{"formula": "V₆NbGe₄As₂", "sg": "P6/mmm", "xc": "r2SCAN meta-GGA", "density [g cm⁻³]": 7.23, "energy above the lowest-energy combination of other phases [meV atom⁻¹]": 46, "energy of cohesion [eV atom⁻¹]": 4.73, "DOS(E_F) [per eV per atom]": 0.70}
{"formula": "In₂Ba₃O₅Br", "sg": "P4/mmm", "xc": "r²SCAN+rVV10", "density [g cm⁻³]": 5.93, "energy above the lowest-energy combination of other phases [meV atom⁻¹]": 105, "energy of cohesion [eV atom⁻¹]": 4.87, "DOS(E_F) [per eV per atom]": 0.10}
{"formula": "NbB₂", "sg": "P6₃/mmc", "xc": "r2SCAN meta-GGA", "density [g cm⁻³]": 6.03, "energy above the lowest-energy combination of other phases [meV atom⁻¹]": 496, "energy of cohesion [eV atom⁻¹]": 6.53, "DOS(E_F) [per eV per atom]": 0.48, "experimental value": "NbB2 (P6/mmm): cohesive energy = 480.3 kcal/mol (derived from formation enthalpy at 298 K); NbB2 (hexagonal, P6/mmm): density = 6.97 g/cm³"}
{"formula": "GaLiBr₃", "sg": "P2₁/m", "xc": "r²SCAN+rVV10", "density [g cm⁻³]": 3.97, "energy above the lowest-energy combination of other phases [meV atom⁻¹]": -19, "energy of cohesion [eV atom⁻¹]": 3.05}
{"formula": "U₁₀Si₉", "sg": "C2/m", "xc": "r2SCAN meta-GGA", "density [g cm⁻³]": 12.55, "energy of cohesion [eV atom⁻¹]": 5.43, "DOS(E_F) [per eV per atom]": 0.99}
{"formula": "Sn₂IF₃", "sg": "Cmcm", "xc": "r2SCAN meta-GGA", "density [g cm⁻³]": 5.06, "energy above the lowest-energy combination of other phases [meV atom⁻¹]": -6, "energy of cohesion [eV atom⁻¹]": 3.68}
{"formula": "Zn₃Te₂S", "sg": "I-4m2", "xc": "r²SCAN+rVV10", "density [g cm⁻³]": 5.36, "energy above the lowest-energy combination of other phases [meV atom⁻¹]": 52, "energy of cohesion [eV atom⁻¹]": 2.82}
{"formula": "Mn₅O₈", "sg": "R-3m", "xc": "r2SCAN meta-GGA", "density [g cm⁻³]": 4.61, "energy of cohesion [eV atom⁻¹]": 4.96, "DOS(E_F) [per eV per atom]": 0.179, "experimental value": "Mn5O8 (monoclinic, C2/m): density = 4.85 g/cm³ (293 K)"}